DFT results

1. Ag₄TaNb₃O₁₂ (Im3̄m): r²SCAN hole mass (harmonic mean over directions) 1.582 m_e
2. lithium cyanide (Pnma): v2-sregTM (remark: doubtful) hole mass (harmonic mean over directions) 5.909 m_e
3. strontium fluorotitanate (Fm3̄m): HSE (remark: doubtful) hole mass (harmonic mean over directions) 6.694 m_e
4. Sr₂TeBr₂ (R3̄m): r2SCAN+D3(BJ) hole mass (harmonic mean over directions) 0.753 m_e
5. Al3InPSb3 (Pm): r²SCAN (remark: doubtful: the gap is so narrow that the bands may be inverted) hole mass (harmonic mean over directions) 0.199 m_e
6. Sr₂TaNbN₂O₄ (I4): r²SCAN hole mass (harmonic mean over directions) 0.530 m_e, shear modulus (Hill average) 93.26 GPa, Young's modulus (Hill average) 226.7 GPa, energy of mixing from SrNbNO2 and SrTaNO2 in the I4cm structure 1.512 meV/atom, Poisson's ratio (Hill average) 0.215, longitudinal speed of sound in a polycrystal 6.179 km/s
7. Bi₄SiGeO₁₀ (Cm): SCAN hole mass (harmonic mean over directions) 1.405 m_e
8. Al₃GaP₂As₂ (P1̄): r²SCAN hole mass (harmonic mean over directions) 0.208 m_e, energy of mixing from Ga2PAs and Al2PAs in the P21/m structure -6.331 meV/atom
9. Ga₂SeS (P2/m), 2D sheet, 1 layer: rVV10 (remark: doubtful) hole mass (harmonic mean over directions) 2.897 m_e
10. NaLiMgTe2 (Cm): r²SCAN hole mass (harmonic mean over directions) 0.699 m_e, shear modulus (Hill average) 13.84 GPa, Young's modulus (Hill average) 35.08 GPa, Poisson's ratio (Hill average) 0.267, longitudinal speed of sound in a polycrystal 3.456 km/s, transverse speed of sound in a polycrystal 1.949 km/s
11. Cr₂Se₂ClI (Pmm2): revTPSS (remark: doubtful: the gap is so narrow that the bands may be inverted) hole mass (harmonic mean over directions) 0.363 m_e
12. AuGaS₂ (Cc): r²SCAN hole mass (harmonic mean over directions) 0.432 m_e
13. Al₅P₂Sb₃ (R3m): r²SCAN hole mass (harmonic mean over directions) 0.257 m_e
14. Mg₄CdHgSe₆ (P1): mBJ (remark: doubtful) hole mass (harmonic mean over directions) 0.737 m_e
15. AlIn₂GaSe₂S₂ (Cm): DFT-LDA (remark: doubtful: it relaxed to a cell whose proportions differ from the given one's by over 8%) hole mass (harmonic mean over directions) 0.309 m_e
16. RbCdInIBr₅ (P1): GGA-PBEsol (remark: doubtful) hole mass (harmonic mean over directions) 2.095 m_e
17. Li₂Ba₂PSb (P6̄m2): GGA-PBEsol hole mass (harmonic mean over directions) 0.268 m_e, shear modulus (Hill average) 26.81 GPa, Young's modulus (Hill average) 64.78 GPa, elastic constant C11 77.17 GPa, elastic constant C12 18.82 GPa
18. LaTlI (P3̄m1): r2SCAN+D3(BJ) hole mass (harmonic mean over directions) 0.470 m_e
19. GaPbIO₆ (P312): BLYP hole mass (harmonic mean over directions) 0.666 m_e
20. BeCdSn₂P₄ (I4̄): r²SCAN hole mass (harmonic mean over directions) 0.213 m_e, shear modulus (Hill average) 41.35 GPa, Young's modulus (Hill average) 104.1 GPa, elastic constant C11 107.9 GPa, elastic constant C12 53.06 GPa, elastic constant C13 53.33 GPa
21. In6NP4As (R3): HSE hole mass (harmonic mean over directions) 0.159 m_e
22. LaTlSSe (R3m): GGA-PBEsol hole mass (harmonic mean over directions) 0.360 m_e, shear modulus (Hill average) 21.14 GPa, Young's modulus (Hill average) 54.22 GPa, elastic constant C11 74.77 GPa, elastic constant C12 25.47 GPa
23. Cs₂BaCd₂Te₄ (C2/m): GGA-PBEsol (remark: doubtful) hole mass (harmonic mean over directions) 0.660 m_e
24. Y₂ScGaN₄ (C2/m): GGA-PBEsol hole mass (harmonic mean over directions) 0.477 m_e, shear modulus (Hill average) 91.65 GPa, Young's modulus (Hill average) 235.0 GPa, Poisson's ratio (Hill average) 0.282, longitudinal speed of sound in a polycrystal 7.182 km/s